optB88-vdW//rev-vdW-DF2 gives AlCl2F(ads) → AlCl2(ads) + F(ads) on Al-terminated Ni2Al3(10-11) (remark: the same calculation in rev-vdW-DF2 missed its lab check) an ETS − EIS, with the adsorbed reactant as initial state of 0.60 eV and a saddle-point energy with respect to the gaseous reactant of -2.07 eV. rev-vdW-DF2 gives the dissociation of SiF3I* into SiF2I* and F* on the Si-terminated HfSi(210) surface (lattice parameters b < c < a) (remark: this method missed its lab check; only an estimate, as no saddle converged) an ETS − EIS, with the adsorbed reactant as initial state of 0.43 eV and a saddle-point energy with respect to the gaseous reactant of -0.27 eV. rev-vdW-DF2 predicts that the reaction SiCl3F* → SiCl2F* + Cl* on Si/Ti-terminated Ti5Si3(0001) (remark: this method missed its lab check; the program warned about an electronic state; the barrier may be too low, as DFT didn't follow the whole path) has an ETS − EIS, with the adsorbed reactant as initial state of 0.01 eV and a saddle-point energy with respect to the gaseous reactant of -2.38 eV. r²SCAN+rVV10//rev-vdW-DF2 gives Mo(C6H6)2* → Mo(C6H6)* + C6H6* on the Si-terminated (10-11) surface of hexagonal MoSi2 (remark: the same calculation in rev-vdW-DF2 missed its lab check; DFT didn't follow the whole path) an ETS − EIS, with the adsorbed reactant as initial state of 1.08 eV and a saddle-point energy with respect to the gaseous reactant of -0.29 eV. r²SCAN+rVV10//rev-vdW-DF2 predicts that SiH3Cl* → SiH3* + Cl* on the Ni-terminated (100) surface of δ-Ni2Si (b < a < c setting) with 2.9 CH2CHCH2/nm² preadsorbed (1.05 nm² cell) (remark: the same calculation in rev-vdW-DF2 missed its lab check on clean surfaces' barriers; the layer rearranges into a higher form than its reference, and a lower one may exist; the barrier may be too high, as the path starts above the reactants' lowest state; the barrier may be too low, as DFT didn't follow the whole path) has an ETS − EIS, with the adsorbed reactant as initial state of 0.81 eV and a reverse Ea relative to isolated adsorbed products of 1.32 eV. optB88-vdW//rev-vdW-DF2 gives the reaction Ru(CH2C(CH)CH2)(CO)3* → Ru(CO)3* + CH2C(CH)CH2* on Ru(0001) precovered with 12.6 O per nm² (1.59 nm² cell) (remark: the same calculation in rev-vdW-DF2 missed its lab check on clean surfaces' barriers; the barrier may be too high, as the path starts above the reactants' lowest state) an ETS − EIS, with the adsorbed reactant as initial state of 1.11 eV and a reverse Ea relative to isolated adsorbed products of 2.01 eV. rev-vdW-DF2 gives the reaction Ni(iPr-dad)* → Ni* + iPr-dad* on Ni/Si-terminated NiSi(010) (axes b < a < c) (iPr-dad: 1,4-diisopropyl-1,4-diazabutadiene) (remark: this method missed its lab check; the surface itself rearranges) an ETS − EIS, with the adsorbed reactant as initial state of 0.43 eV. rev-vdW-DF2 predicts that Ta(NH2)F5* dissociation to Ta(NH2)F4* + F* over ε-TaN(10-11) with N termination (remark: this method missed its lab check; a bond is so stretched that an adsorbate may be little more than its pieces) has an ETS − EIS, with the adsorbed reactant as initial state of 0.08 eV. RPBE//rev-vdW-DF2 gives the reaction Al(CH3)3* → Al(CH3)2* + CH3* on Al-terminated RuAl(100) precovered with 2.5 Me-amd per nm² (1.61 nm² cell, Me-amd: N,N'-dimethylacetamidinate) (remark: the layer rearranges into a higher form than its reference, and a lower one may exist; the reactant is unbound in this method, so this means little) an ETS − EIS, with the adsorbed reactant as initial state of 0.89 eV. RPBE//rev-vdW-DF2 gives the reaction AlH2(iPr-amd)* → AlH(iPr-amd)* + H* on Al/Cu-terminated θ-CuAl2(101) (iPr-amd: N,N'-diisopropylacetamidinate) (remark: the reactant is unbound in this method, so this means little) an ETS − EIS, with the adsorbed reactant as initial state of 0.23 eV. rev-vdW-DF2 predicts that the reaction Co(Me-amd)2* → Co(CH3NC(CH2)NCH3)(Me-amd)* + H* on Si-terminated CoSi2(111) precovered with 16.1 Si per nm² (1.49 nm² cell, Me-amd: N,N'-dimethylacetamidinate) (remark: this method missed its lab check on clean surfaces' barriers) has an ETS − EIS, with the adsorbed reactant as initial state of 1.40 eV and a saddle-point energy with respect to the gaseous reactant of -2.51 eV. RPBE//rev-vdW-DF2 predicts that SiH4* → SiH3* + H* on the Si-terminated tetragonal WSi2(112) surface with 4.8 CH3/nm² preadsorbed (1.24 nm² cell) (remark: the saddle is mainly another motion than the bond's breaking; the reactant is unbound in this method, so this means little) has an ETS − EIS, with the adsorbed reactant as initial state of 1.35 eV. RPBE//rev-vdW-DF2 predicts that the reaction (MeCp)* → cyclo[C(CH2)CHCHCHCH]* + H* on Rh(100) has an ETS − EIS, with the adsorbed reactant as initial state of 0.46 eV. rev-vdW-DF2 predicts that the surface reaction CHCCCHO_ads → CHCCCO_ads + H_ads on single-crystal Ir(100) (remark: this method missed its lab check) has an ETS − EIS, with the adsorbed reactant as initial state of 0.64 eV. r²SCAN+rVV10//rev-vdW-DF2 predicts that the reaction SiH3N(CH3)2* → SiH2N(CH3)2* + H* on Si-terminated NiSi2(111) precovered with 1.7 PF3 per nm² (1.15 nm² cell) (remark: the same calculation in rev-vdW-DF2 missed its lab check on clean surfaces' barriers; an adsorbed state may be short-lived; the barrier may be too high, as the path starts above the reactants' lowest state; the saddle has no imaginary mode on a rigid slab) has an ETS − EIS, with the adsorbed reactant as initial state of 0.35 eV. r²SCAN+rVV10//rev-vdW-DF2 predicts that the reaction HfCp2Cl2* → HfCp2Cl* + Cl* on Hf/N-terminated HfN(100) (remark: the same calculation in rev-vdW-DF2 missed its lab check; the saddle has no imaginary mode on a rigid slab) has an ETS − EIS, with the adsorbed reactant as initial state of 0.57 eV and a saddle-point energy with respect to the gaseous reactant of -1.69 eV. r²SCAN+rVV10//rev-vdW-DF2 gives CH3NH* → CH3* + NH* on aluminum-terminated D0₂₃-phase ZrAl3(110) (remark: the same calculation in rev-vdW-DF2 missed its lab check) an ETS − EIS, with the adsorbed reactant as initial state of 2.28 eV. optB88-vdW//rev-vdW-DF2 predicts that the reaction Si2H6* → 2 SiH3* on Co/Si-terminated CoSi(100) precovered with 0.6 iPr-dad per nm² (1.56 nm² cell, iPr-dad: 1,4-diisopropyl-1,4-diazabutadiene) (remark: the same calculation in rev-vdW-DF2 missed its lab check on clean surfaces' barriers; it may split as it lands) has an ETS − EIS, with the adsorbed reactant as initial state of 0.64 eV. r²SCAN+rVV10//rev-vdW-DF2 predicts that the decomposition of surface-bound MoF6 to surface-bound MoF5 and F on Mo(321) already carrying 10.8 F adatoms per nm² (1.11 nm² cell) (remark: the same calculation in rev-vdW-DF2 missed its lab check on clean surfaces' barriers; it may split as it lands) has an ETS − EIS, with the adsorbed reactant as initial state of 0.19 eV. optB88-vdW//rev-vdW-DF2 gives PtI* → Pt* + I* on Pt(111) (remark: the same calculation in rev-vdW-DF2 missed its lab check) an ETS − EIS, with the adsorbed reactant as initial state of 0.42 eV. r²SCAN+rVV10//rev-vdW-DF2 predicts that CH3CH2CH2* → CH3CH2CH* + H* on Si-terminated ZrSi2(021) (c < a < b) (remark: the same calculation in rev-vdW-DF2 missed its lab check) has an ETS − EIS, with the adsorbed reactant as initial state of 1.12 eV. r²SCAN+rVV10//rev-vdW-DF2 predicts that CH3CH(CH2)NCHCHNCH(CH3)CH3(ads) → CH3CH(CH3)NCHCHNC(CH2)CH3(ads) + H(ads) on Al-terminated NiAl(100) (remark: the same calculation in rev-vdW-DF2 missed its lab check) has an ETS − EIS, with the adsorbed reactant as initial state of 0.85 eV. RPBE//rev-vdW-DF2 predicts that the reaction Si3H8* → SiH3SiH2SiH2* + H* on Si-terminated PtSi(011) (axes b < a < c) precovered with 4.4 PF3 per nm² (1.58 nm² cell) (remark: the layer has a lower arrangement that the search missed; the search may have missed a lower arrangement of the layer; the saddle is mainly another motion than the bond's breaking; the reactant is unbound in this method, so this means little) has an ETS − EIS, with the adsorbed reactant as initial state of 0.87 eV. optB88-vdW//rev-vdW-DF2 predicts that the surface reaction CHNH* → CNH* + H* over η2-CuAl(001) (Al/Cu termination, b < c < a setting) (remark: the same calculation in rev-vdW-DF2 missed its lab check) has an ETS − EIS, with the adsorbed reactant as initial state of 1.66 eV.